Calculated properties

trigonal Tl2Y2Te3S (P3m1) by r2SCAN+rVV10 shifted to the HSE06 gap => calculated optical absorption onset relative to Eg 1.40 eV, photon energy at which the direct absorption coefficient reaches 10 μm⁻¹ 2.89 eV, α_dir(589 nm) 0.00 per μm, ideal solar cell efficiency for a 0.5 μm thick absorber with direct absorption only 4.0 %
monoclinic SrGeS3 (C2/m) by r2SCAN+rVV10 => bulk elastic modulus 41 GPa